Computed values

When the recoil ejection of O from the surface of initially bare Ru(10-10), then modified (added O: 1.1 per nm²) (kick along the outward normal to the O atom, which has 3 O-Ru bonds to the surface and is outermost, 0.92 nm² cell at 0 K) is calculated with r2SCAN molecular dynamics (remark: not checked against measurements; r2SCAN probably overstates the slab's magnetism), the estimated outward kinetic energy of the ejected O atom after a recoil of 6.261 eV is 0.09 eV and the estimated outward kinetic energy of the ejected O atom after a recoil of 8.262 eV is 2.33 eV.

When Sc adatom on free-standing 1H-MoSe2 monolayer with a MoSe_3 vacancy cut from the upper face, one Mo removed with three of its Se neighbours (where it lands from above, in a periodic sheet of 77 atoms) is calculated with HSE06+rVV10 on r2SCAN+rVV10 geometries, the E_HOMO − E_vac (atom side) is -5.60 eV and the absolute LUMO level on the vacuum scale, atom side is -4.82 eV.

We ran HISS on the C_Si–Va_O complex in low quartz (silica) (net spin 0 μB at charge +2 and 1 μB at charge +1, in a metastable form at charge +1) (remark: one charge is never the lowest (negative U); an unsure charge correction; this method missed its lab check) and found that its (+2/+1) defect level above the top of the valence band is 5.10 eV and its (+2/+1) defect level below the bottom of the conduction band is 3.88 eV.

We ran PBE0-D3(BJ)/SMD//B3LYP-D4 on the Si–Si bond-breaking reaction between HF and the silicon model molecule Si(OH)3-Si(OH)3 in H2O solution (3 further explicit waters, etchant at 1 mol/L, associative path) (remark: this method missed its lab check) and found that its ΔG‡ at 25 °C (maximum rise in G from the reactants or any prior minimum) is 83.3 kJ/mol and its log10 of the reaction rate per bond in 1/s from the Eyring equation at 25 °C with 1 M etchant is -1.8.

When one O atom captured by the Nb monovacancy in niobium carbide in Fm-3m, #225 (O next to 5 Nb, host C displaced off the lattice sites, including the vacancy's formation, O taken from O2 gas, removed Nb referred to the pure element) is calculated with RPBE on rescaled r2SCAN geometries (remark: not checked against measurements; the defect's cell may have distorted, which slightly raises its energy), the solution energy without ZPE correction is 2.40 eV and the dissolution energy with r2SCAN zero-point correction is 2.41 eV.

When an O atom (bonded to 3 Ga; 3.53 Å from the defect) at interstitial H (charge -1; as H on metal; nearest metals Ga at 1.6 Å, Ga at 2.8 Å, Ga at 2.9 Å, Ga at 3.0 Å and Ga at 3.2 Å) in non-crystalline Ga2O3 is calculated with HSE06 on r2SCAN geometries (remark: such values missed their lab check; a learned potential made the glass; usually not the lowest form at this charge), the oxygen-17 quadrupolar coupling C_Q is 6.59 MHz.

When an O atom (bonded to 2 In and 1 Zn; 3.11 Å from the defect) at interstitial H (charge -1; as H on metal; nearest metals Zn at 1.6 Å, Ga at 2.9 Å, In at 3.0 Å, Zn at 3.0 Å and In at 3.5 Å) in amorphous In-Ga-Zn-O (In:Ga:Zn = 2:1:2) is calculated with r2SCAN (remark: not checked against measurements; a learned potential made the glass; usually not the lowest form at this charge; without the cell's charged background, about 0.2 eV higher per unit of positive charge; with the core hole its sign may differ), the initial-state ΔBE(O 1s) vs. the O mean in the defect-free film is -0.07 eV and the change in the atom's initial-state O 1s binding energy on introducing the defect is -0.06 eV.

We ran r2SCAN+rVV10//rev-vdW-DF2 on the dissociation of adsorbed SiHCH3 into adsorbed SiCH3 and H on Ni/Si-terminated NiSi(010) (b < a < c setting) (remark: the same calculation in rev-vdW-DF2 missed its lab check; no saddle was found on the path) and found that its ΔE_max of the proposed path vs. adsorbed reactant is 0.16 eV.

When a Si atom (bonded to 2 O at 1.68 to 1.69 Å, 1 N at 1.71 Å and 1 Si at 2.36 Å; 1.4 Å from the defect's centre; 0.3 Å into the amorphous SiO2 from the interface) at an O vacancy (charge -2; 0.4 Å into the amorphous SiO2 from the interface) in a stack of SiO2-covered Si3N4 is calculated with HSE06 ΔSCF (remark: atoms' shifts narrowly missed their lab check; one small model of the interface; the carrier is trapped on other atoms nearby; the frozen core made Si's shifts 12% too large in test molecules), the Si 2p CLS vs. the same atom with the defect absent is -2.55 eV.

When the reaction Cu* + Cl* + Hhfac(g) → Cu(hfac)* + HCl(g) at a top Cu atom (originally bonded to 3 Cl) on CuCl (110) (1.60 nm² cell) is calculated with rev-vdW-DF2//r2SCAN+rVV10 (remark: not checked against measurements; the whole slab distorted, so it may not be the real surface), the reaction energy for uptake of the ligand is 0.60 eV.

When the bimolecular gas-phase exchange RhHCl2 + SiH4 → RhH2Cl + SiH3Cl is calculated with r2SCAN-D4//ωB97X-D3(BJ) (remark: not checked against measurements), the molar reaction enthalpy Δ_rH at T = 298 K is -35.5 kJ/mol.

We ran RPBE on CdTe in F-43m (in compression along [110], other stresses relaxed) (remark: not checked against measurements; in r2SCAN an instability sets in before the peak) and found that its first-peak true compressive stress of the perfect crystal is 10.6 GPa and its compressive strain (L_0 − L)/L_0 at the stress peak is 22 %.

We ran harmonic transition-state theory on rev-vdW-DF2 on CHCC* → CCC* + H* on Co/Si-terminated CoSi2(110) (remark: this method missed its lab check on barriers) and found that its lg(k_fwd/s⁻¹) at 200 °C is -0.4, its lg(k_fwd/s⁻¹) at 300 °C is 2.1, its lg(k_fwd/s⁻¹) at 400 °C is 3.8 and its log10 of the reverse rate constant in s⁻¹ at 300 °C, per site at unit coverages is 8.5.

We ran PBEsol ΔSCF on HSE06 geometries on a Si atom (bonded to 1 N at 1.78 Å and 3 C at 1.86 to 1.91 Å; 4.7 Å from the defect's centre; 2.2 Å into the 4H-SiC from the interface) at interstitial H (charge -1; 6.8 Å into the 4H-SiC from the interface) in a stack of SiO2/4H-SiC(11-20) structure after nitridation (remark: atoms' shifts narrowly missed their lab check; one small model of the interface; the frozen core made Si's shifts 12% too large in test molecules) and found that its E_B(Si 2p) − ⟨E_B⟩(Si 2p inside defect-free 4H-SiC) is -0.01 eV, its initial-state contribution to the Si 2p core-level shift relative to the mean line position inside defect-free 4H-SiC is -0.17 eV and its core-hole screening component of the silicon 2p XPS shift from the mean peak position inside the 4H-SiC without the defect is 0.16 eV.

We ran HSE06 on an As dangling bond (backed by one As, one Ga and one In) with added Br near the interface of Al2O3 on As-terminated In0.5Ga0.5As(001) (0.9 Å into the In0.5Ga0.5As from interface 1, the upper As-terminated (001) face of In0.5Ga0.5As against Al2O3) (remark: one site in one model; the site was built around H, so may be tight; a lower structure may be missing; the passivant also bonds to other atoms; not checked against measurements) and found that its BE w.r.t. free Br atom (positive = bound, midgap E_F in In0.5Ga0.5As) is 1.91 eV and its E_bind(Br) (isolated-atom reference, exothermic positive, E_F = E_CBM of In0.5Ga0.5As) is 1.65 eV.

We ran r2SCAN on the N_O–Na_Zn complex in zincite (zinc oxide) (in its lowest form at each charge) (remark: not checked against measurements) and found that its relaxation volume (charge state -1, electron reservoir at the VBM) is 5.7 Å3, its relaxation volume at charge -1, Fermi level at the bottom of the conduction band is 4.0 Å3, its dΔE_f/dε for (001) in-plane biaxial strain (positive in tension), q = -1, ε_F = 0 at the VBM is -82 meV/% and its formation energy strain slope, uniaxial tension ∥ [100], q = -1, E_F − E_VBM = 0 is -22 meV/%.

We ran PBEsol (partly with r2SCAN force constants) + T-matrix and Boltzmann transport on the H_i defect in aluminum antimonide in F-43m, #216 (charge +1, no free-carrier scattering, 1e20 defects/cm³) (remark: the same calculation in r2SCAN missed its lab check on dopants that give free carriers; the defect's scattering is probably a little low; rough, as an atom is too loosely held to be harmonic) and found that its κ_L (300 K, massless defect, IFC perturbation only) is 24.2 W m-1 K-1.

We ran HSE06 on r2SCAN+rVV10 geometries on polar o-Hf0.5Zr0.5O2 with 6.25% of the cations replaced by Mg and 3.12% of the O sites left vacant as compensation (clamped to the polar phase's (111) plane at 0% biaxial strain, in its own lowest orientation, one quasi-random Hf15Zr15Mg2O62 cell) (remark: not checked against measurements) and found that its relative energy with respect to the ferroelectric Pca2_1 film is 0.0 meV per formula unit.

We ran PW6B95-D3(BJ)//ωB97X-D3(BJ) on the gas-phase ligand exchange NbI5 + SiH(CH3)3 → NbHI4 + SiI(CH3)3 (remark: not checked against measurements) and found that its molar reaction enthalpy Δ_rH at T = 298 K is -6.3 kJ/mol.

We ran rev-vdW-DF2 on r2SCAN+rVV10 geometries on one Se atom on free-standing graphene with a divacancy rebuilt as three pentagons and three heptagons (remark: r2SCAN+rVV10 missed the one such barrier measured; bonds of the sheet break open; the atom probably desorbs more easily than it passes; partly strain, at r2SCAN+rVV10's lattice constant) and found that its energy barrier from its landing spot through the sheet to the opposite side is 4.80 eV.

When an O atom (bonded to 1 Ga and 2 Zn; 2.35 Å from the defect) at an O vacancy holding one H (charge -1; as H on metal; the missing O was bonded to 2 Ga and 2 Zn; nearest metals Ga at 1.7 Å, Zn at 2.1 Å, Ga at 2.3 Å, Zn at 2.4 Å and Zn at 2.8 Å) in amorphous Ga-Zn oxide (Ga:Zn = 1:1) is calculated with r2SCAN (remark: not checked against measurements; a learned potential made the glass; it may ionize in a larger cell; metals trap two of the electrons; without the cell's charged background, about 0.2 eV higher per unit of positive charge; with the core hole its sign may differ), the initial-state ΔBE(O 1s) vs. the O mean in the defect-free film is -0.50 eV and the change in the atom's initial-state O 1s binding energy on introducing the defect is -0.08 eV.

We ran harmonic transition-state theory on r2SCAN+rVV10//rev-vdW-DF2 on the TaCl5* → TaCl4* + Cl* step on Si-terminated TaSi2(10-12) at a N(CH3)2 precoverage of 3.9 nm⁻² (1.53 nm² cell) (remark: the same calculation in rev-vdW-DF2 missed its lab check on clean surfaces' barriers; the layer rearranges into a higher form than its reference, and a lower one may exist; the barrier may be far too high, as the top wasn't joined to the reactant; no saddle, as the path falls straight to the products; may be too fast, as any rise to the separated fragments isn't counted) and found that its lg(k_fwd/s⁻¹) at 200 °C is -0.5, its lg(k_fwd/s⁻¹) at 300 °C is 1.6, its lg(k_fwd/s⁻¹) at 400 °C is 3.0 and its log10 of the reactive sticking coefficient at 300 °C, neglecting site blocking by the layer is -9.3.

When an In atom (bonded to 5 O; 2.60 Å from the defect) at two interstitial H from a split H2 (charge 0; as one H on metal and a hydroxyl; the metals nearest to either H are In at 1.9 Å, In at 2.1 Å, In at 2.6 Å, In at 2.6 Å and In at 3.1 Å) in non-crystalline In2O3 is calculated with LAK on r2SCAN geometries (remark: such values missed their lab check, which had only other elements; a learned potential made the glass; includes a lasting rearrangement of the glass), the C_Q(¹¹⁵In) is -323 MHz.

We ran r2SCAN+rVV10 on the band of the umbrella of CH3 bonded to N (mixed with the antisymmetric deformation of CH3 bonded to Si; 2 modes per cell) at the reacting site after the step SiMe3(NMe2) → SiMe3* + NMe2* on bare Cu(111) (0.9 nm² cell) (remark: the product may have lower forms) and found that its proportion of the band due to the named motion is 64 %.